Calculated properties

Pd3Hg5Te (space group Ima2) by r2SCAN+rVV10 -> bulk elastic modulus 90 GPa